Formula & Space group & System & Theory & Result & observed \\
\hline
ZrSSe & P3m1 & free-standing 2D crystal, 2 layers & rSCAN & calculated lowest direct band-gap energy E$_{dir}$ 1.478 eV & - \\
Ga$_{2}$PSb & P-4m2 & - & GGA-PBE & length of lattice vector a 4.138 Å; unit cell dimension c 5.878 Å & - \\
AlInGa4As6 & C222 & - & PBE+D3 & electron effective mass 0.02 m_0 & - \\
WMoS2Se2 & Cm & sheet, 1 layer & HSE06@PBE & valence band maximum below the vacuum level 5.6 eV & - \\
Li$_{2}$TaNbO$_{6}$ & R3 & W incorporated on the Ta sublattice, 1 in 4 & GGA-PBE & length of lattice vector a 5.190 Å; unit cell dimension c 13.91 Å; average distance from the impurity site to the 6 nearest atoms 1.958 Å; volumetric strain based on volume per atom -0.328 % & - \\
tantalum monoarsenide (110) surface & I4$_{1}$md & 6.1 Å film & HSE & calculated band-gap energy 0.0 eV & - \\
L10 PdAu & P4/mmm & - & GGA-PBE & Fermi velocity averaged over the Fermi surface 5.060 10⁵ m/s & - \\
ZrO2 & P42/nmc & neutral Zr vacancy, 24-atom cell & rSCAN & net μ$_{spin}$ per cell 4 μB; max. atomic spin moment m$_{s}$ 0.681 μB & - \\
fcc gold & - & neutral vacancy, 27-atom cell, from the pure elements & EAM (force field) & formation energy E$_{f}$ 1.1 eV & Au (fcc, Fm-3m): vacancy formation energy 0.96 eV \\
CrB-type scandium monosilicide (001) surface & Cmcm & 7.3 Å film & PET-OMAD-S (machine-learned potential) & γ$_{surf}$ 1.6 J m-2 & - \\
LaY3Se4 & Pm-3m & Sr substituting for La, 25% Sr & r²SCAN & D(E) averaged from about 0.4 eV below to about 0.4 eV above E$_{F}$ 0.501 states/eV per atom & - \\
Li2GaPTe & P4/mmm & - & GGA-PBE & volume per atom 20 Å³/atom & - \\
Al$_{3}$In$_{2}$GaTe$_{3}$Se$_{3}$ & - & free-standing 2D crystal & HSE06@PBE & calculated band-gap energy 2.6 eV & - \\
Ta$_{2}$Mo$_{2}$CN$_{3}$ & P3m1 & Bi incorporated on the Mo sublattice (site 1 of 2), 25% Bi & GGA-PBEsol & D(E) averaged from about 0.4 eV below to about 0.4 eV above E$_{F}$ 0.370 states/eV per atom & - \\
HfZrCN & R3m & neutral Hf interstitial, 28-atom cell & GGA-PBE & D(E) averaged from about 0.4 eV below to about 0.4 eV above E$_{F}$ 0.264 states/eV per atom & - \\
cotunnite-type calcium dihydride (010) surface & - & 5.4 Å film & r²SCAN & γ$_{surf}$ 0.7 J m-2 & - \\
ScAlN2 & R-3m & neutral N-on-Al antisite, 28-atom cell, from the pure elements & MACE-MPA-0 (machine-learned potential) & formation energy E$_{f}$ 8.4 eV & - \\
Y2ScInN4 & R-3m & (11-20) surface, 8.4 Å film & GGA-PBE & calculated lowest direct band-gap energy E$_{dir}$ 0.604 eV & - \\
Zn$_{3}$CdGe$_{2}$Si$_{2}$O$_{12}$ & P1 & - & mBJ & hole conductivity effective mass (directional harmonic mean) 2.411 m_0 & - \\
SnGe$_{6}$Si & P3m1 & Sb incorporated on the Sn sublattice, 1 in 4 & GGA-PBEsol & energy of substitution 0.4 eV & - \\
HfO2 & P42/nmc & (100) surface, 3.6 Å film & MS2 & electron affinity 2.1 eV & HfO2 (phase not stated): electron affinity 2.7 eV \\
CdSnTe2 & R-3m & (11-20) surface, 8.9 Å film & GGA-PBE & electron affinity 4.2 eV & - \\
ThCr2Si2-type LaNi$_{2}$As$_{2}$ & - & - & r²SCAN & D(E) averaged from about 0.2 eV below to about 0.2 eV above E$_{F}$ 0.461 states/eV per atom & - \\
AgAuO & Cmme & neutral Au-on-Ag antisite, 24-atom cell & GGA-PBEsol & average outward displacement of the defect's nearest neighbors -0.089 Å; maximum change in position of a host atom 0.166 Å & - \\